{"formula": "CsKLi₂Se₂", "sg": "P4mm, #99", "xc": "DFT (PBEsol)", "polarization-averaged long-wavelength refractive index": 2.077, "optical anisotropy Δn (n_e − n_o)": -0.053}
{"formula": "PbSi₄C₅", "sg": "I4̄, #82", "xc": "DFT (PBEsol)", "polarization-averaged long-wavelength refractive index": 2.938, "optical anisotropy Δn (n_e − n_o)": 0.020}
{"formula": "In₄GaAl₃P₈", "sg": "P4̄m2, #115", "xc": "DFT (PBEsol)", "polarization-averaged long-wavelength refractive index": 3.147}
{"formula": "NaBiSSe", "sg": "R3m, #160", "xc": "DFT (PBEsol)", "polarization-averaged long-wavelength refractive index": 3.107}
{"formula": "magnesium metavanadate (MgV₂O₆)", "sg": "C2/m, #12", "case": "uniaxial strain ε = -3.6% along [100]", "xc": "DFT (PBEsol)", "polarization-averaged long-wavelength refractive index": 2.057}
{"formula": "KLiZnO2", "sg": "P3m1", "xc": "DFT (PBEsol)", "polarization-averaged long-wavelength refractive index": 1.924}
{"formula": "Lu2BiAsO8", "sg": "C2", "case": "+1.2% biaxial strain in the (001) plane", "xc": "DFT (r2SCAN)", "polarization-averaged long-wavelength refractive index": 2.147}
{"formula": "CaHgO₂", "sg": "P6₃/mmc, #194", "xc": "DFT (PBEsol)", "polarization-averaged long-wavelength refractive index": 2.068, "optical anisotropy Δn (n_e − n_o)": 0.321}
{"formula": "Hg₂InAlI₄", "sg": "P1, #1", "xc": "DFT (r2SCAN)", "polarization-averaged long-wavelength refractive index": 2.275}
{"formula": "Ba₄CaTe₅", "sg": "R3̄m, #166", "xc": "DFT (PBEsol)", "polarization-averaged long-wavelength refractive index": 2.540}
{"formula": "SrCaAsBr", "sg": "R3m, #160", "xc": "DFT (PBEsol)", "polarization-averaged long-wavelength refractive index": 2.486}
{"formula": "MgSiO3", "sg": "C2/m", "xc": "DFT (PBEsol)", "polarization-averaged long-wavelength refractive index": 1.724, "measured": "MgSiO3 (phase not stated): refractive index 1.65 (at 589 nm)"}
{"formula": "LaInS₂", "sg": "R3̄m, #166", "xc": "DFT (PBEsol)", "polarization-averaged long-wavelength refractive index": 2.862}
{"formula": "KSrSCl", "sg": "R3m", "xc": "DFT (PBEsol)", "polarization-averaged long-wavelength refractive index": 1.831, "optical anisotropy Δn (n_e − n_o)": -0.093}
{"formula": "GeSiS₄", "sg": "I4̄, #82", "xc": "DFT (PBEsol)", "polarization-averaged long-wavelength refractive index": 2.430, "optical anisotropy Δn (n_e − n_o)": 0.049}
{"formula": "Ba2ScAgO4", "sg": "P4/mmm", "xc": "DFT (PBEsol)", "polarization-averaged long-wavelength refractive index": 2.217, "optical anisotropy Δn (n_e − n_o)": 0.091}